When PbLuLi (F-43m) is calculated with r2SCAN meta-GGA, the net magnetization is 0.00 μB/atom.